DFT results

Compound	Symmetry	lab value	Functional	Result
PbSi3C4	P-43m	-	PET-OMAD-S (machine-learned potential)	arithmetic mean of the Voigt and Reuss shear moduli 98.39 GPa; Hill-averaged Young's modulus 249.5 GPa; highest Γ-point phonon frequency of the simulation cell 738.9 cm-1; configurational energy (Amm2 ordering taken as zero) -27.47 meV/atom
rhombohedral TiBiFe2O6	R3	-	CHGNet 0.3.0 (machine-learned potential)	arithmetic mean of the Voigt and Reuss shear moduli 34.28 GPa; Hill-averaged Young's modulus 93.22 GPa; stiffness matrix element C11 187.1 GPa; stiffness matrix element C12 108.4 GPa; stiffness matrix element C13 78.33 GPa; stiffness matrix element C33 126.3 GPa
tetragonal LaNaOS	P4/nmm	-	MACE-MPA-0 (machine-learned potential)	arithmetic mean of the Voigt and Reuss shear moduli 30.19 GPa; Hill-averaged Young's modulus 77.62 GPa; stiffness matrix element C11 116.4 GPa; stiffness matrix element C12 31.63 GPa; stiffness matrix element C13 36.83 GPa; stiffness matrix element C33 100.1 GPa
B2 CuZr	-	CuZr (amorphous): shear modulus 31.3 GPa, Young's modulus 85 GPa (melt-spun metallic glass ribbon), Poisson's ratio 0.36 (293 K)	EAM (force field)	arithmetic mean of the Voigt and Reuss shear moduli 40.52 GPa; Hill-averaged Young's modulus 108.2 GPa; stiffness matrix element C11 134.2 GPa; stiffness matrix element C12 97.29 GPa; stiffness matrix element C44 68.10 GPa; Poisson's ratio from the Hill-averaged bulk and shear moduli 0.335
NaScFe2O4	P4/mmm	-	PET-OMat-S (machine-learned potential)	arithmetic mean of the Voigt and Reuss shear moduli 30.30 GPa; Hill-averaged Young's modulus 82.13 GPa; stiffness matrix element C11 276.7 GPa; stiffness matrix element C12 147.5 GPa; stiffness matrix element C13 9.86 GPa; stiffness matrix element C33 112.7 GPa
cubic HfTa3C4	Pm-3m	-	PET-OMat-S (machine-learned potential)	arithmetic mean of the Voigt and Reuss shear moduli 184.9 GPa; Hill-averaged Young's modulus 457.4 GPa; stiffness matrix element C11 623.3 GPa; stiffness matrix element C12 123.4 GPa; stiffness matrix element C44 150.8 GPa; Poisson's ratio from the Hill-averaged bulk and shear moduli 0.237
hexagonal DyFeCo4	P-6m2	-	PET-OMat-S (machine-learned potential)	arithmetic mean of the Voigt and Reuss shear moduli 58.98 GPa; Hill-averaged Young's modulus 154.2 GPa; stiffness matrix element C11 201.9 GPa; stiffness matrix element C12 87.59 GPa; stiffness matrix element C13 93.70 GPa; stiffness matrix element C33 249.3 GPa
trigonal ZrTaN2	P-3m1	-	PET-OMat-S (machine-learned potential)	arithmetic mean of the Voigt and Reuss shear moduli 134.3 GPa; Hill-averaged Young's modulus 343.8 GPa; stiffness matrix element C11 401.0 GPa; stiffness matrix element C12 132.7 GPa; stiffness matrix element C13 205.0 GPa; stiffness matrix element C33 498.2 GPa